First-principles data

[r2SCAN+U] Br6Ce2Rb in C2/c: opposite-spin valence band edge below the VBM = 4.39 eV, conduction band edge splitting ΔEc between spin channels = 0.71 eV